At the HSE06 (relaxed in HSE06) level, N_O in amorphous In-Ga-Zn-O (In:Ga:Zn = 1:2:1) (O site with initial bond lengths O–Zn 1.93, 1.94, 2.01 Å and O–Ga 2.02 Å, Fermi level at the CBM, chemical potentials from ½N2 and ½O2) (remark: a learned potential made the glass; not checked against measurements, and a related check on crystals missed; one site in one model) shows an E_f (q = +1) of 5.96 eV, an E_f (q = 0) of 4.96 eV and an E_f (q = -1) of 4.11 eV. According to a collision-limit estimate on CCSD(T)//PBE0-D3(BJ), the gas-phase reaction POCl3 → POCl2 + Cl (remark: not checked against measurements) has a log10 of the upper limit to the high-pressure-limit rate constant (s⁻¹) at 200 °C of -21.3, a log10 of the upper limit to the high-pressure-limit rate constant (s⁻¹) at 300 °C of -14.5 and a log10 of the upper limit to the high-pressure-limit rate constant (s⁻¹) at 400 °C of -9.7. According to vdW-DF2, phenol adsorbed on bare Co(0001) (molecularly adsorbed at 1.19 per nm²) (remark: the same calculation in r2SCAN+rVV10 missed its lab check) has an electronic adsorption energy ΔE_ads, exothermic negative of -0.56 eV. At the transition-state theory on HSE06-D3(BJ)//r2SCAN+rVV10 level, the reaction MoOF4 → MoOF3* + F* at a full inhibitor layer of (dimethylamino)trimethylsilane (bound by SiMe3(NMe2) + H* → SiC3H9* + C2H7N; 2.7 per nm²), less one molecule per cell, on amorphous Al2O3 with 7.2×10¹⁴ OH/cm² (1.11 nm² supercell, gas pressure 10 Pa) (remark: not checked against measurements; no saddle was found; one patch of a glass that a learned potential made; the product can fall back, so it assumes a further step that takes 1 s; the products lie above the transition state; the slab has a lower form; with estimated vibrations) shows a log10 of net reaction events per site per second at 250 °C, disregarding competing reactions of -5.0, a log10 of net reaction events per site per second at 400 °C, disregarding competing reactions of -6.6 and a log10 of net reaction events per site per second at 550 °C, disregarding competing reactions of -7.9. According to r2SCAN, a Fe-for-In substitution (Fe_{In}) in InP (charge state -1, 4 unpaired electrons) has a Fe off-site displacement Δr of 0.00 Å. According to transition-state theory on r2SCAN+rVV10, the reaction Si-N + NH3 → Si-NH2 + H-N of one molecule with one Si-N bond in Si44N62H26 model of a-SiN:H with 20% hydrogen content (attack on Si bonded to 1 H and 3 N, at one 1.78 Å bond chosen for a low-energy TS, the leaving N linking 3 Si with angles of 107° and 120° to that bond) (remark: not checked against measurements; the glass is a bond-switching model; rough, as the saddle's unstable mode wasn't resolved; no tunnelling or back reaction) has a log10(A/s⁻¹) at 25 °C (ZPE term included in A) of 12.8, a log10(k/s⁻¹) at 400 °C, with the molecule already next to the bond of 12.0, a log10 of the reaction rate per bond in s⁻¹ at 400 °C, in equilibrium with the gas at 1 bar of 1.0, a log10(A/s⁻¹) at 400 °C (ZPE term included in A) of 12.8, a log10(k/s⁻¹) at 900 °C, with the molecule already next to the bond of 12.3 and a log10 of the reaction rate per bond in s⁻¹ at 900 °C, in equilibrium with the gas at 1 bar of 2.6. At the HISS level, W_Ga+F near the a-SiO2/a-InGaZnO4 interface (model 2) (4.0 Å into the a-InGaZnO4 from interface 1) (remark: one site in one model; includes a wider rearrangement of the stack; an unsure charge correction; not checked against measurements) shows a binding energy of F relative to a free F atom (positive if bound), Fermi level at the VBM of amorphous InGaZnO4 of 1.38 eV, a F binding energy with EF at midgap of a-InGaZnO4 (free-atom reference, positive = bound) of 3.16 eV and a binding energy with respect to atomic F (positive = exothermic binding) at EF = EC of amorphous InGaZnO4 of 4.93 eV. According to r2SCAN, a Zn atom (bonded to 4 O; 2.95 Å from the defect) at interstitial H (charge -1; as H on metal; nearest metals Zn at 1.7 Å, Ga at 1.8 Å, Zn at 2.7 Å, Ga at 2.9 Å and Zn at 3.0 Å) in amorphous InGaZnO4 (remark: such values missed their lab check; a learned potential made the glass; usually not the lowest form at this charge) has a nuclear quadrupole coupling constant C_Q of ⁶⁷Zn of -20.6 MHz and a quadrupolar asymmetry of 0.64. At the LAK + Landauer transport level, C at the Σ7 (21-30)[0001] symmetric tilt grain boundary in hcp Ru (interstitial, 1.64 solute atoms per nm²) (remark: the same calculation in r2SCAN missed its lab check on pure metals' clean boundaries; may not be converged) shows an impurity-induced excess boundary resistance (resistance × area) of 0.068 fΩ m², a RA product of 0.647 fΩ m², an electron reflection coefficient R (mean) of 48.8 % and a specific Landauer conductance (per unit area) of 0.7536 ×10¹⁵ S/m². At the RPBE level, a substitutional Mg atom (Mg_{Cu}) in Cu (remark: the same calculation in PBEsol missed its lab check) shows a one third of the trace of the isotropic elastic dipole tensor, Tr(P)/3 (positive if the defect expands the lattice) of 4.6 eV. At the r2SCAN+rVV10 on rescaled rev-vdW-DF2 geometries level, Al in place of one Mo atom 1.5 Å below the Si-terminated Mo3Si(110) surface (remark: the same calculation in rev-vdW-DF2 missed its lab check on pure metals) shows an Al_Mo defect formation energy with chemical potentials from solid Al and solid Mo of 0.54 eV and an energy of the impurity at this site relative to the same kind of site 4.1 Å deep (negative means more stable here) of -0.19 eV. At the HSE06 level, polar orthorhombic (Pca21) HfO2 with Y on 6.25% of the cation sites and compensating vacancies on 1.56% of the O sites, with the dopants filling adjacent cation planes in turn, normal to the polar phase's c axis (stress-free, Hf30Y2O63 cell, single domain, axis 1 the long one and 3 along the polarization as counted from fluorite) (remark: not checked against measurements) shows a piezoelectric charge constant d33 of -1.5 pm/V, a piezoelectric charge constant d31 of -3.2 pm/V, a piezoelectric charge constant d32 of -1.8 pm/V, a piezoelectric charge constant d15 of -2.8 pm/V, a piezoelectric charge constant d24 of 5.8 pm/V and a film piezoelectric modulus d33,f under substrate clamping, along c of -2.99 pm/V.